Calculated properties

- H-passivated Ge(100)-2×1 surface made up of H–Ge–Ge–H dimers, band of the rock of CH3 bonded to N (the 2nd highest in wavenumber of 3 such; one mode per cell) at the reacting site after the step Ge-H* + SiMe3(NMe2) → Ge-NMe2* + SiHMe3, slab model with a cell area of 1.3 nm²: DFT (PBEsol) (remark: not checked against measurements; the product may have lower forms) infrared intensity (per cell, field normal to the surface) 1.7 km/mol
- otherwise H-covered Si(001)-2×1, band of the bend of SiH bonded to Cl and two Si (the higher in wavenumber of 2 such; one mode per cell) at the reacting site before the step Cl* + H* → HCl(g) (with both atoms from the first of two neighbouring top atoms that aren't dimerised (SiH-Cl and SiH-H); each site atom also has an outer H), 2.4 nm² cell: DFT (PBEsol) (remark: not checked against measurements) infrared intensity (per cell, field normal to the surface) 16 km/mol
- a-Al<sub>2</sub>O<sub>3</sub> surface at a coverage of 7.2 OH/nm², band of the symmetric Al-O stretch of OH bonded to two Al (mixed with the skeletal bend at Al bonded to five O; one mode per cell), slab model with a cell area of 1.1 nm²: r2SCAN+rVV10 (remark: not checked against measurements; one small patch, and a learned potential made the glass; less sure, as it couples to atoms that were held) infrared intensity (per cell, field normal to the surface) 11 km/mol
- a-SiO<sub>2</sub> surface at a coverage of 4.1 OH/nm², band of the C-C stretch of CH bonded to two C (mixed with the bend of CH bonded to two C; the 2nd highest in wavenumber of 4 such; one mode per cell) at the reacting site after the step O-H* + SiPh(OMe)3 → O-SiPh(OMe)2* + MeOH, slab model with a cell area of 1.5 nm²: DFT (PBEsol) (remark: not checked against measurements; one small patch, and a learned potential made the glass; the product may have lower forms; rough, from few k-points) infrared intensity (per cell, summed over both in-plane directions) 0.7 km/mol
- β-Si3N4(0001) with 6.0 NH2 and 6.0 NH per nm², band of the free N-H stretch of weakly hydrogen-bonded NH2 bonded to Hf and Si (one mode per cell) at the reacting site before the step N-HfCl3* + NH3 → N-HfCl2(NH2)* + HCl (earlier: HfCl4 binds at N-H and loses Cl as HCl), 1.5 nm² cell: r2SCAN+rVV10 (remark: not checked against measurements) infrared intensity (per cell, field normal to the surface) 0.8 km/mol
- bare Ru(0001), band of the rock of CH3 bonded to Ru and Si (mixed with the rock of CH3 bonded to Si; the 3rd highest in wavenumber of 3 such; 3 modes per cell) at the reacting site before the step Cl* + SiMe3* → SiMe3Cl (earlier: SiMe3Cl dissociates at its bond to Cl), 1.0 nm² cell: r2SCAN+rVV10 (remark: not checked against measurements) infrared intensity (per cell, field normal to the surface) 3.4 km/mol
- H-passivated 4H-SiC(0001) with one H per top-layer Si atom, band of the bend of SiH bonded to three C (8 modes per cell) at the reacting site before the step Si-H* + SiMe3(NMe2) → Si-SiMe3* + HNMe2, slab model with a cell area of 1.0 nm²: r2SCAN+rVV10 (remark: not checked against measurements) infrared intensity (per cell, field normal to the surface) 0.0 km/mol
- hydroxylated (-111) face of monoclinic-phase HfO<sub>2</sub> with singly coordinated OH at 2.3 nm⁻² and bridging OH at 2.3 nm⁻², band of the bend of OH bonded to two Hf (mixed with the torsion of OH bonded to Hf; the 4th highest in wavenumber of 5 such; one mode per cell) at the reacting site after the step O-H* + HfI4 → O-HfI3* + HI, slab model with a cell area of 1.3 nm²: r2SCAN+rVV10 (remark: not checked against measurements; the product may have lower forms) infrared intensity (per cell, field normal to the surface) 0.4 km/mol
- bare (110)-oriented Mo, band of the antisymmetric C-H stretch of CH2 bonded to C and S (mixed with the antisymmetric C-H stretch of CH3 bonded to C; one mode per cell) at the reacting site after the step EtSH → SEt* + H* (EtSH dissociates at a bond to H), slab model with a cell area of 1.1 nm²: rev-vdW-DF2 (remark: not checked against measurements; the product may have lower forms) infrared intensity (per cell, field normal to the surface) 0.1 km/mol
- hydroxylated monoclinic ZrO2(-111), with 4.5 bridging OH per nm², band of the bend of OH bonded to two Zr (the lower in wavenumber of 2 such; 2 modes per cell) at the reacting site after the step O-H* + HfCl4 → O-HfCl3* + HCl, 1.3 nm² cell: DFT (PBEsol) (remark: not checked against measurements; the product may have lower forms; rough, from few k-points) infrared intensity (per cell, summed over both in-plane directions) 630 km/mol
- AlN(10-10), with one NH2 on each top Al and one H on each top N, band of the C-H stretch of CH2 bonded to C and N (the 2nd highest in wavenumber of 3 such; one mode per cell) at the reacting site after the step N-H* + Hf(NEtMe)4 → N-Hf(NEtMe)3* + HNEtMe, 0.9 nm² cell: DFT (PBEsol) (remark: not checked against measurements; the product may have lower forms) infrared intensity (per cell, field normal to the surface) 11 km/mol
- clean Si0.25Ge0.75(001)-2×1, band of the Si-Si stretch of SiH2 bonded to two Si (mixed with the Si-Si stretch of SiH3 bonded to Si; motion of the slab's own bonds; one mode per cell) at the reacting site after the step Si2H6(g) → Si2H5* + H* (at the two atoms of one dimer (bare Si and bare Si)), slab model with a cell area of 2.5 nm²: rev-vdW-DF2 (remark: not checked against measurements; the product may have lower forms) infrared intensity (per cell, field normal to the surface) 0.4 km/mol
- clean Si0.5Ge0.5(001)-2×1, band of the bend of SiH bonded to two Cl and Si (the higher in wavenumber of 2 such; one mode per cell) at the reacting site after the step SiH2Cl2(g) → SiHCl2* + H* (at the two atoms of one dimer (bare Si and bare Si)), slab model with a cell area of 2.5 nm²: DFT (PBEsol) (remark: not checked against measurements; the product may have lower forms) infrared intensity (per cell, field normal to the surface) 1.5 km/mol